Within HSE06+SOC, the junction between InAlAs (68.75% In) and In0.625Al0.375As0.4375P0.5625 on a (001) InP substrate is found to have a conduction-band edge of In0.625Al0.375As0.4375P0.5625 above that of In0.6875Al0.3125As of 0.323 eV, a valence-band edge of In0.6875Al0.3125As above that of In0.625Al0.375As0.4375P0.5625 of 0.261 eV, a calculated band gap E_g of In0.6875Al0.3125As of 1.003 eV and a calculated band gap E_g of In0.625Al0.375As0.4375P0.5625 of 1.587 eV.
Within r²SCAN+rVV10, a Fd-3m C (110)/I41/a NbO2 (100) junction is found to have a shortest interfacial contact distance of 1.41 Å.
Within r²SCAN+rVV10 with HSE06 band edges, the 2D heterostructure In2Se3-oct/phosphorene (remark: unreliable, as it has next to no gap; this method failed a lab check: barrier for holes) is found to have a valence-band edge of phosphorene above that of In2Se3-oct of 1.169 eV.
a P3121 Te (10-10)/C2/m Ga4GeO8 (001) junction was studied in r²SCAN+rVV10, where its ideal work of separation equals 0.37 J/m2, its shortest interfacial contact distance equals 2.91 Å and its interface dipole equals -0.46 eV.
Within dielectric-dependent PBE0, the amorphous Hf0.8Si0.2O1.71N0.19–GaN interface (remark: a learned potential made the glass) is found to have a calculated gate dielectric bandgap of 5.801 eV.
a Fm-3m CaTe (100)/I-42m Cu2ZnGeS4 (001) junction was studied in r²SCAN+rVV10, where its ideal work of separation equals 0.55 J/m2, its shortest interfacial contact distance equals 2.55 Å and its interface dipole equals -0.71 eV.
Within r²SCAN+rVV10 with HSE06 band edges, monolayer SnSe on IrTe2 (remark: this method failed a lab check: a barrier's change between two contacts, against spectra) is found to have an n-type Schottky barrier of 1.29 eV and a p-type Schottky barrier of 0.255 eV.
Within HSE06+SOC, Al0.5625Ga0.4375As/In0.375Al0.625P on GaAs(110) is found to have a conduction-band edge of In0.375Al0.625P above that of Al0.5625Ga0.4375As of -0.240 eV, a valence-band edge of Al0.5625Ga0.4375As above that of In0.375Al0.625P of 0.490 eV, a calculated band gap E_g of Al0.5625Ga0.4375As of 1.943 eV and a calculated band gap E_g of In0.375Al0.625P of 2.192 eV.